{"formula": "Zr4PtSi", "sg": "P4/mcc", "xc": "DFT (r2SCAN)", "hydrostatic bulk modulus [GPa]": 136}